First-principles data

1. bare Cu(111) surface, reaction [C6H4N3]* + Ru(tmm)(CO)3 → [C6H4N3]Ru(tmm)(CO)2* + CO (Ru(tmm)(CO)3 = tricarbonyl(trimethylenemethane)ruthenium) at a full inhibitor layer of benzotriazole (bound by benzotriazole → C6H4N3* + ½ H2; 4.7 per nm²), less one molecule per cell,, 1.48 nm² supercell, gas pressure 10 Pa: transition-state theory on optB88-vdW//r²SCAN+rVV10 (remark: not checked against measurements; with estimated vibrations) base-10 logarithm of the unimolecular rate constant from the adsorbed state in s⁻¹ at 250 °C -9.8, log10[k_des(product) (s⁻¹)] at 250 °C 7.9, lg of the reactive collision probability at the surface at 250 °C -21.3
2. Cl-terminated α-cristobalite SiO₂(101) (4.9 Cl/nm²), reaction MoOCl4 → MoOCl4(Cl)* (in which the surface's Si-Cl bond parts, with what it took from the surface in brackets), 1.63 nm² supercell: r²SCAN+rVV10 dTS(O–Si) of the bond formed in the reaction 1.99 Å, dTS(Si–Cl) of the bond cleaved in the reaction 2.21 Å, lower bound on the imaginary frequency of the transition state 59 1/cm, zero-point correction to the activation energy measured from the separated reactants 0.01 eV
3. bare W(110) surface, reaction [C6H5N]H* + Mo(NtBu)2(NMe2)2 → [C6H5N]Mo(NtBu)2(NMe2)* + HNMe2 (Mo(NtBu)2(NMe2)2 = bis(tert-butylimido)bis(dimethylamido)molybdenum) at a full inhibitor layer of aniline (bound by aniline → C6H6N* + ½ H2; 2.7 per nm²), less one molecule per cell,, 1.48 nm² supercell, gas pressure 10 Pa: transition-state theory on r²SCAN+rVV10 (remark: not checked against measurements; with estimated vibrations) activation energy of the reaction from the adsorbed state, from the local Arrhenius slope at 250 °C 0.63 eV, lg(A/s⁻¹) for the forward reaction of the adsorbed reactant, T = 250 °C 9.3, base-10 logarithm of the unimolecular rate constant from the adsorbed state in s⁻¹ at 250 °C 3.2, decadic logarithm of the reverse reaction rate constant, k in s⁻¹, at 250 °C 7.1, lg of the reactive collision probability at the surface at 250 °C -5.6
4. bare Ru(0001), reaction CH3S* + H2 → MeSH + H* at a full inhibitor layer of methanethiol (bound by MeSH → CH3S* + ½ H2; 6.3 per nm²), 1.57 nm² cell: rev-vdW-DF2//r²SCAN+rVV10 (remark: r2SCAN+rVV10 missed its lab check on layers' densities and losses) activation energy from the adsorbed state 0.72 eV, transition-state energy relative to the separated reactants 0.70 eV, maximum barrier from a local minimum on the reaction path 0.92 eV, ΔEr for forming the adsorbed products from the non-interacting reactants 0.51 eV, ΔEr for non-interacting reactants going to non-interacting products 1.45 eV, E_des of the gaseous product 0.94 eV
5. amorphous Al₂O₃ with 7.2 OH/nm², reaction acetone → acetone* (bound by its C and its O, with one of the surface's OH pulled off it and onto the C in the product's settled form), 1.11 nm² supercell: HSE06-D3(BJ)//r²SCAN+rVV10 (remark: not checked against measurements; one patch of a glass that a learned potential made; the slab has a lower form) reaction energy before product desorption, relative to the separated reactants, with the surface annealed -0.81 eV
6. TiN(111), with a full layer of F in the places of the next N, reaction Ru(dmbd)(CO)3 → Ru(dmbd)(CO)2* + CO (Ru(dmbd)(CO)3 = tricarbonyl(2,3-dimethylbutadiene)ruthenium), 0.93 nm² cell: rev-vdW-DF2//r²SCAN+rVV10 (remark: r2SCAN+rVV10 missed its lab check on barriers; a higher saddle may lie on the way) activation energy from the adsorbed state 1.75 eV, transition-state energy relative to the separated reactants 1.29 eV
7. amorphous Si₃N₄ surface with 4.3 NH₂ nm⁻² and 4.3 NH nm⁻², reaction N-H* + Ru(EtCp)2 → N-Ru(EtCp)* + EtCpH (Ru(EtCp)2 = bis(ethylcyclopentadienyl)ruthenium) at a full inhibitor layer of pinacolborane (bound by HBpin + H* → BC6H12O2* + H2; 1.7 per nm²), 1.16 nm² supercell, gas pressure 10 Pa: transition-state theory on ωB97M-V//r²SCAN+rVV10 (remark: not checked against measurements; its edge-sharing tetrahedra may be unusually reactive; one patch of a glass that a learned potential made; the slab has a lower form; with estimated vibrations) activation energy of the reaction from the adsorbed state, from the local Arrhenius slope at 250 °C 2.89 eV, base-10 logarithm of the unimolecular rate constant from the adsorbed state in s⁻¹ at 250 °C -14.9, decadic logarithm of the reverse reaction rate constant, k in s⁻¹, at 250 °C 8.2, EA (Arrhenius) for volatile product desorption at 250 °C 1.03 eV, log10[k_des(product) (s⁻¹)] at 250 °C 8.5, lg of the reactive collision probability at the surface at 250 °C -25.7
8. bare Rh(111) surface, reaction SiMe3(NMe2) → SiMe3* + NMe2* (SiMe3(NMe2) = (dimethylamino)trimethylsilane), 0.99 nm² supercell: r²SCAN+rVV10 (remark: this method missed its lab check on barriers; from a constrained structure, not a true saddle; r2SCAN+rVV10's magnetism here may be an artefact) activation energy from the adsorbed state 0.34 eV, transition-state energy relative to the separated reactants -1.19 eV